Calculated properties

r²SCAN gives the O vacancy neighboring a substitutional Mg impurity at the Hf site (V_O–Mg_Hf) in m-HfO₂ (on the O site with 3 Hf neighbours at a mean 2.08 Å, net spin 1 μB at charge +1 and 0 μB at charge 0) (remark: one charge is never the lowest (negative U); this method missed its lab check) a (0/1+) thermodynamic transition level above the valence band edge of 0.08 eV and a (0/1+) thermodynamic transition level below the conduction band edge of 4.51 eV.
G0W0@ωB97X-D3(BJ)//ωB97X-D3(BJ) gives gaseous RhClBr (name: bromochlororhodium) (remark: not checked against measurements) a negative of the energy of occupied level 13 relative to vacuum, counted from the highest, degenerate levels grouped of 24.8 eV.
HSE06 on r2SCAN geometries gives an O atom (of a hydroxyl; neighbours Ga at 1.92 Å (which has 4 O), In at 2.24 Å (5 O), In at 2.27 Å (6 O); H at 1.041 Å; 1.04 Å from the defect) at interstitial H (charge -1; as a hydroxyl; nearest metals Ga at 2.3 Å, Zn at 2.5 Å, In at 2.6 Å, In at 2.8 Å and Zn at 2.8 Å) in amorphous In-Ga-Zn oxide (In:Ga:Zn = 3:1:2) (remark: such values missed their lab check; a learned potential made the glass; it may ionize in a larger cell; metals trap two of the electrons, and in HSE06 such forms are almost never as stable as charge +1) a ¹⁷O C_Q of -2.92 MHz and an electric field gradient asymmetry parameter of 0.83.
rev-vdW-DF2 gives SiH₃SiH₂ coadsorbed with a pre-existing CH₃ adlayer (10.3 per nm²) on Si-terminated C54-TiSi₂(111) (1.36 nm² cell) (remark: the surface itself rearranges; the layer rearranges into a higher form than its reference, and a lower one may exist; an adsorbed state may be short-lived; the layer has a lower arrangement that the search missed; may include a further rebuilding of the surface) a total net Bader charge summed over the adsorbate atoms of -0.36 e, a work function shift upon adsorption of 0.11 eV and an upper end of the adsorbate's harmonic vibrational spectrum of 2178 1/cm.
r2SCAN+rVV10 predicts that the reaction BH2* → BH* + H* (decomposition of an adsorbed fragment; the group's H moves to a surface C atom that is bonded to its site) at the two atoms of one dimer (C-BH2 and bare C) on otherwise H-covered diamond(001)-2×1 (1.01 nm² cell) (remark: this method missed its lab check on barriers; the surface rearranged as it relaxed) has an activation energy barrier (E_a) of 1.16 eV.
RPBE gives the isolated Ru adatom on Re(0001) at an A step (square microfacet) (remark: the same calculation in r2SCAN+rVV10 missed its lab check on metal adatoms) an adatom adsorption energy at the lower step edge, referenced to the isolated atom (negative if bound) of -6.434 eV.
rev-vdW-DF2 predicts that an ordered monolayer of the phosphonic acid C11H23O3P (R-PO(OH)2 → RPO3H* + H*, R = undec-10-enyl, H* on a surface anion) on clean (1̄11) surface of monoclinic ZrO₂ (4.51 molecules per nm², 2 per cell) (remark: this kind of calculation missed its lab check; such changes were mostly too negative; a proton has passed between the heads, so the equation gives their average form) has a surface-dipole contribution to the work function change on coating (vacuum-level step, no band bending) of -0.79 eV.
r2SCAN+rVV10 predicts that WCl₅ on clean Si₀.₅Ge₀.₅(100), p(2×2) reconstruction with asymmetric (buckled) dimers (coverage 0.82 per nm², intact) (remark: this method missed its lab check; distant slab atoms move, so it may depend on the cell's size; one random arrangement of the alloy; at best metastable, as a reacted form is lower in r2SCAN+rVV10) has an energy of adsorption, negative when adsorption is favorable of -2.50 eV.
HSE06 on r2SCAN geometries gives an O atom (bonded to 2 In and 2 Ga; 3.35 Å from the defect) at interstitial H (charge -1; as a hydroxyl; nearest metals Ga at 2.6 Å, Ga at 2.6 Å, Ga at 2.8 Å, Ga at 2.8 Å and In at 3.0 Å) in amorphous InGaO_x (In/Ga = 1/5) (remark: such values missed their lab check; a learned potential made the glass; the structure isn't a minimum in HSE06; metals trap two of the electrons, and in HSE06 such forms are almost never as stable as charge +1; includes a lasting rearrangement of the glass) a ¹⁷O C_Q of 2.35 MHz.
rev-vdW-DF2 gives chd adsorbed on Pt(111) (chd: 1,3-cyclohexadiene) a ΔZPE_ads of 0.02 eV, a total net Bader charge summed over the adsorbate atoms of 0.19 e, a work function shift on adsorption at 1 adsorbate per 1.29 nm² of -1.08 eV and an upper end of the adsorbate's harmonic vibrational spectrum of 3042 1/cm.
r2SCAN+rVV10 predicts that the band of the antisymmetric Mo-Cl stretch of Cl bonded to Mo and Ru (one mode per cell) at the reacting site after the step MoCl3* → MoCl2* + Cl* (earlier: MoCl5 dissociates at its bond to Cl, then the fragment gives Cl to the face) on clean Ru(0001) surface (1.0 nm² cell) (remark: such values missed their lab check in r2SCAN+rVV10; other bonds also changed, which the equation doesn't show; the product may have lower forms) has a ν̃_harm of 352 1/cm.
rev-vdW-DF2 gives Al(C₂H₅)₃* → Al(C₂H₅)₂* + C₂H₅* on F-precovered, Al-terminated RuAl(100) (11.2 F/nm²) (1.07 nm² cell) (remark: this method missed its lab check on clean surfaces' barriers; the layer rearranges into a higher form than its reference, and a lower one may exist; it binds differently on the clean surface) a ΔE_a,app (covered − clean), with gas-phase reference states of -0.50 eV.
LAK on r2SCAN geometries predicts that a Zn atom (bonded to 4 O; 3.64 Å from the defect) at an O vacancy with one H 3.7 Å away (charge -1; as H on metal; the missing O was bonded to 4 Zn; the metals nearest to the vacant site are Zn at 1.3 Å, Zn at 1.7 Å, Zn at 1.7 Å, Zn at 2.8 Å and In at 3.3 Å) in amorphous InZnO_x (In/Zn = 1/3) (remark: such values missed their lab check; a learned potential made the glass; it may ionize in a larger cell; metals trap two of the electrons, and in HSE06 such forms are almost never as stable as charge +1; includes a lasting rearrangement of the glass) has a ⁶⁷Zn C_Q of 28.5 MHz.
r2SCAN on r2SCAN+rVV10 geometries predicts that a Si atom (in Cl2Si; bonded to 2 Cl, and to 3 O of the surface) of the adsorbed product of the step SiCl3* → SiCl2* + Cl* (earlier: Si2Cl6 dissociates at its bond to SiCl3; SiCl3 = trichlorosilyl) on clean α-Al₂O₃(0001) surface (coverage 0.73 per nm²) (remark: the product may have lower forms) has a Si Bader charge (ground state) of 3.06 e.
GGA-PBEsol gives the band of the antisymmetric N-C stretch of CH3 bonded to N (mixed with the rock of CH3 bonded to N; the 3rd highest in wavenumber of 3 such; one mode per cell) at the reacting site after the step Hf-O-H* + SiH(NMe2)3 → Hf-O-SiH(NMe2)2* + HNMe2 (earlier: HfCl4 binds at O-H and loses Cl as HCl, then H2O replaces the grafted group's Cl with OH, releasing HCl (three times)) on hydroxylated (101) face of α-cristobalite SiO₂ with 4.9 OH nm⁻² present as single silanols (1.6 nm² cell) (remark: not checked against measurements; the product may have lower forms) an out-of-plane IR intensity per cell of 8.5 km/mol.
r²SCAN predicts that an O atom (bonded to 1 In and 3 Zn; to 2 In and 2 Zn without the defect; 3.91 Å from the defect) at an O vacancy holding one H (charge -1; as H on metal; the missing O was bonded to 1 In and 3 Zn; nearest metals Zn at 1.7 Å, In at 1.8 Å, Zn at 2.2 Å, Zn at 2.5 Å and Zn at 3.5 Å) in amorphous In-Ga-Zn oxide (In:Ga:Zn = 1:1:2) (remark: not checked against measurements; a learned potential made the glass; it may ionize in a larger cell; metals trap two of the electrons, and in HSE06 such forms are almost never as stable as charge +1; without the cell's charged background, about 0.2 eV higher per unit of positive charge; with the core hole its sign may differ) has an initial-state O 1s binding energy relative to the average for oxygen in the defect-free film of -0.20 eV and an O 1s BE shift (initial state only, same atom, defective minus pristine) of 0.12 eV.